## KAg3Br4 (No. 221)
r²SCAN+rVV10 results
density ρ: 5.48 g/cm3
ΔE vs. competing phases: 72 meV per atom
cohesion energy: 2.79 eV atom⁻¹

## BaSi4O9 (No. 188)
DFT (r2SCAN) results
density ρ: 3.80 g/cm3
ΔE vs. competing phases: 9 meV per atom
cohesion energy: 6.41 eV atom⁻¹

## GeO (P21/c)
vdW-DF3-opt2 results
density ρ: 4.59 g/cm3

## FeCo2Sn2S2 (No. 12)
DFT-PBEsol results
density ρ: 7.55 g/cm3
total density of states (TDOS) at E_F: 0.06 per eV per atom

## SrPbSnF6 (No. 2)
r²SCAN+rVV10 results
density ρ: 5.71 g/cm3
ΔE vs. competing phases: 34 meV per atom
cohesion energy: 4.62 eV atom⁻¹

## B2 TiBe
DFT (r2SCAN) results
density ρ: 3.76 g/cm3
ΔE vs. competing phases: 27 meV per atom
cohesion energy: 4.40 eV atom⁻¹
total density of states (TDOS) at E_F: 0.24 per eV per atom

## La2Th3N5 (No. 139)
r²SCAN+rVV10 results
density ρ: 9.86 g/cm3
ΔE vs. competing phases: 33 meV per atom
cohesion energy: 6.91 eV atom⁻¹
total density of states (TDOS) at E_F: 0.31 per eV per atom

## Ba3LaBi2 (No. 71)
DFT-PBE results
density ρ: 6.24 g/cm3
ΔE vs. competing phases: 74 meV per atom
cohesion energy: 3.24 eV atom⁻¹
total density of states (TDOS) at E_F: 1.02 per eV per atom

## Zr2Au (No. 139)
r²SCAN+rVV10 results
density ρ: 10.04 g/cm3
ΔE vs. competing phases: 3 meV per atom
cohesion energy: 5.71 eV atom⁻¹
total density of states (TDOS) at E_F: 0.41 per eV per atom

## Ba4Ca2Al9 (No. 166)
DFT (r2SCAN) results
density ρ: 3.52 g/cm3
ΔE vs. competing phases: 19 meV per atom
cohesion energy: 3.28 eV atom⁻¹
total density of states (TDOS) at E_F: 0.55 per eV per atom

## CaAs2O6 (No. 162)
DFT (r2SCAN) results
density ρ: 4.59 g/cm3
ΔE vs. competing phases: -78 meV per atom
cohesion energy: 4.70 eV atom⁻¹

## ThCoGe (No. 62)
DFT (r2SCAN) results
density ρ: 10.49 g/cm3
ΔE vs. competing phases: 51 meV per atom
cohesion energy: 5.40 eV atom⁻¹
total density of states (TDOS) at E_F: 0.16 per eV per atom

## NaTaMoO6 (No. 46)
r²SCAN+U results
density ρ: 4.68 g/cm3
ΔE vs. competing phases: 47 meV per atom

## BaPt (No. 187)
DFT-PBE results
density ρ: 8.35 g/cm3
ΔE vs. competing phases: 213 meV per atom
cohesion energy: 4.30 eV atom⁻¹

## NbIrSn (No. 189)
DFT (r2SCAN) results
density ρ: 12.19 g/cm3
ΔE vs. competing phases: 391 meV per atom
cohesion energy: 5.87 eV atom⁻¹
total density of states (TDOS) at E_F: 0.18 per eV per atom

## GeTaS4 (No. 156)
r²SCAN+rVV10 results
density ρ: 5.36 g/cm3
ΔE vs. competing phases: 63 meV per atom
cohesion energy: 4.86 eV atom⁻¹
total density of states (TDOS) at E_F: 0.30 per eV per atom

## RbLaV2O7 (No. 38)
DFT (r2SCAN) results
density ρ: 4.93 g/cm3
ΔE vs. competing phases: 97 meV per atom
cohesion energy: 5.93 eV atom⁻¹

## Sr2SF2 (No. 164)
DFT (r2SCAN) results
density ρ: 3.94 g/cm3
ΔE vs. competing phases: 27 meV per atom
cohesion energy: 5.16 eV atom⁻¹

## Pb2AuBr5 (No. 14)
r²SCAN+rVV10 results
density ρ: 6.88 g/cm3
ΔE vs. competing phases: 60 meV per atom
cohesion energy: 2.94 eV atom⁻¹

## La2SF4 (No. 166)
DFT (r2SCAN) results
density ρ: 5.65 g/cm3
ΔE vs. competing phases: 0 meV per atom
cohesion energy: 6.11 eV atom⁻¹

## Ca2AlAsO6 (Fm-3m)
r²SCAN+rVV10 results
density ρ: 4.62 g/cm3
cohesion energy: 5.60 eV atom⁻¹

## PbTi2SnO6 (P-1)
r²SCAN+rVV10 results
density ρ: 5.98 g/cm3
ΔE vs. competing phases: 36 meV per atom
cohesion energy: 5.93 eV atom⁻¹

## YNiSi (No. 62)
DFT (r2SCAN) results
density ρ: 5.73 g/cm3
ΔE vs. competing phases: 9 meV per atom
cohesion energy: 5.31 eV atom⁻¹
total density of states (TDOS) at E_F: 0.55 per eV per atom

## TiNb3WSb4 (No. 8)
DFT-PBE results
density ρ: 8.73 g/cm3
ΔE vs. competing phases: 76 meV per atom
cohesion energy: 5.28 eV atom⁻¹
total density of states (TDOS) at E_F: 0.46 per eV per atom

## LaRh6InGe3 (P-6m2)
DFT (r2SCAN) results
density ρ: 9.96 g/cm3
cohesion energy: 5.23 eV atom⁻¹
total density of states (TDOS) at E_F: 0.346 per eV per atom

## Cd2PCl2 (P21/c)
DFT (r2SCAN) results
density ρ: 4.46 g/cm3
ΔE vs. competing phases: 12 meV per atom
cohesion energy: 2.53 eV atom⁻¹

## SrAl2O4 (P21)
DFT (r2SCAN) results
density ρ: 3.56 g/cm3
ΔE vs. competing phases: -7 meV per atom
cohesion energy: 6.23 eV atom⁻¹

## NiRh3As2 (No. 115)
DFT (r2SCAN) results
density ρ: 10.31 g/cm3
ΔE vs. competing phases: 69 meV per atom
cohesion energy: 4.86 eV atom⁻¹
total density of states (TDOS) at E_F: 0.45 per eV per atom

## CaYSi2 (No. 59)
DFT (r2SCAN) results
density ρ: 3.40 g/cm3
ΔE vs. competing phases: 5 meV per atom
cohesion energy: 4.63 eV atom⁻¹
total density of states (TDOS) at E_F: 0.38 per eV per atom

## Na2SnF6 (sodium hexafluorostannate(IV)) (No. 162)
DFT (r2SCAN) results
density ρ: 3.82 g/cm3
ΔE vs. competing phases: 6 meV per atom
cohesion energy: 4.12 eV atom⁻¹
experiment: Na2SnF6 (tetragonal): density = 3.64 g/cm³

## CsIr2B2 (No. 139)
DFT (r2SCAN) results
density ρ: 8.65 g/cm3
ΔE vs. competing phases: -93 meV per atom
cohesion energy: 5.76 eV atom⁻¹
total density of states (TDOS) at E_F: 0.26 per eV per atom

## Zr2Ir2In (No. 127)
DFT (r2SCAN) results
density ρ: 11.94 g/cm3
ΔE vs. competing phases: 13 meV per atom
cohesion energy: 6.42 eV atom⁻¹
total density of states (TDOS) at E_F: 0.51 per eV per atom